* Nb3Pt4Si4Ta (Pm, no. 6): DFT (PBEsol) mean density of states in a window of roughly ±0.4 eV centred on EF 0.568 states/eV per atom
* C6H6N2O4S (Cc): r2SCAN+D3(BJ) (remark: doubtful) hole effective mass mh* harmonically averaged over directions 2.868 m0
* CoPd3Ge2 (P3m1): DFT (PBEsol) density 10.36 g/cm3, average nearest-neighbor distance 2.496 Å, a-axis length 4.147 Å, unit-cell edge length c 11.27 Å, average first-shell bond length around the Pd site 2.777 Å
* CuRbSe (P63/mmc, no. 194): HSE06 hybrid DFT calculated band gap 1.30 eV
* CaO6SeZr (P312, no. 149), +1.6% biaxial strain in (11-20), no Poisson relaxation: HSE06 hybrid DFT conduction-band effective mass 0.56 m0
* Zn3HgSe2Te2 (Amm2): HSE06 hybrid DFT mean atomic volume 27.5 Å3/atom
* BaIrNiSi2 (I-4m2, no. 119): HSE06 hybrid DFT calculated band gap 0.00 eV
* cubic strontium titanium trioxide, (111)-plane biaxial strain: -1.2%: DFT (PBEsol) ΔE vs. the undeformed cell 4.096 meV atom⁻¹, average in-plane stress (σxx + σyy)/2 (tensile > 0) -4.687 GPa
* Br4FeNa2 (Cmmm, no. 65), parallel magnetic moments: BLYP magnetic moment per atom 0.57 μ_B/atom
* Ga5H9 (I4mm, no. 107): rev-vdW-DF2 (remark: doubtful: two programs disagree under rev-vdW-DF2) mean atomic volume 16.4 Å3/atom
* C3Ge7Si2 (P3m1, no. 156): PET-OMAD-S (machine-learned potential) elastic constant C44 43.04 GPa, polycrystalline Poisson's ratio ν (Hill average) 0.302, HV (empirical estimate) 6.934 GPa, polycrystalline longitudinal sound velocity 5.611 km/s, vt (polycrystal) 2.991 km/s, elastic Debye temperature θD 393.2 K
* AgCu4In4Pt3 (P3m1, no. 156): r2SCAN meta-GGA calculated band gap 0.00 eV
* FeCo2Sn (P4/mmm): DFT-LDA mean density of states in a window of roughly ±0.2 eV centred on EF 1.049 states/eV per atom, Fermi-surface average of vF 2.200 10⁵ m/s, spin polarization P close to the Fermi level -63.13 %, largest single-site spin moment (m_max) 2.667 μ_B
* CaNPSr2 (Imma, no. 74): TASK hole effective mass mh* harmonically averaged over directions 0.547 m0
* Cu3NiPdSc (R3m, no. 160), (0001)-plane biaxial strain: +1%: r2SCAN meta-GGA mean atomic volume 13.4 Å3/atom
* ilmenite CdSnO3 (R-3), +1.2% uniaxial strain along [1-100]: r2SCAN meta-GGA (remark: doubtful) hole effective mass mh* harmonically averaged over directions 2.858 m0
* Li2HgGeS3Se (Cc): SevenNet-0 (machine-learned potential) B0 29 GPa
* F8SbTl (Amm2, no. 38): PET-MAD-S 1.6 (machine-learned potential) mean atomic volume 13.8 Å3/atom
* AgAuCs2P2Rb2 (C2, no. 5): TASK hole effective mass mh* harmonically averaged over directions 1.843 m0
* Ca3In2Li4 (C2/m, no. 12): r2SCAN meta-GGA mean atomic volume 24.6 Å3/atom
* Ag2CuNi3Sn2 (Pm, no. 6): HSEsol mean density of states in a window of roughly ±0.2 eV centred on EF 0.331 states/eV per atom
* Cu7LuO12 (Im-3, no. 204): SG4 mean density of states in a window of roughly ±0.4 eV centred on EF 0.441 states/eV per atom
* Cu4GeHfO8 (C2/m, no. 12): SevenNet-l3i5 (machine-learned potential) GH 36.83 GPa, aggregate Young's modulus Y (VRH) 100.6 GPa, polycrystalline Poisson's ratio ν (Hill average) 0.366, polycrystalline longitudinal sound velocity 5.106 km/s, vt (polycrystal) 2.346 km/s, elastic Debye temperature θD 351.5 K
* gamma-lead tetragermanate, +3.6% [100] uniaxial strain, lateral dimensions fixed: HSE06 hybrid DFT calculated direct band gap 5.365 eV
* Sn6SSeTe4 (Cm), on the lattice of Pb6SSeTe4: HSE06 hybrid DFT calculated direct band gap 0.533 eV
* CaCo2Ga2 (I4/mmm, no. 139), constrained to the CaCo2Si2 lattice: DFT-LDA calculated band gap 0.00 eV
* MoGe2 (molybdenum digermanide) (P6222, no. 180): SCAN (remark: doubtful: the gap is so narrow that the bands may be crossed or inverted) calculated direct band gap 0.470 eV
* O5SbTa (Pmc21, no. 26): r2SCAN meta-GGA conduction-band effective mass 0.50 m0
* Hg3Se4Sn (I4/mmm, no. 139): PET-OMat-S (machine-learned potential) (remark: without LO-TO splitting) highest phonon wavenumber at q = 0 (without LO–TO splitting) 127 cm⁻¹
* Ga2SrYZn2 (P-3m1, no. 164): MS1 mean density of states in a window of roughly ±0.2 eV centred on EF 0.386 states/eV per atom
* Ag4BaSn (F-43m, no. 216): r2SCAN meta-GGA (remark: doubtful: the gap is so narrow that the bands may be crossed or inverted) calculated direct band gap 0.271 eV
* AgF5Rb2 (P4/mmm, no. 123): PBEsol+D3(BJ) mean density of states in a window of roughly ±0.2 eV centred on EF 0.641 states/eV per atom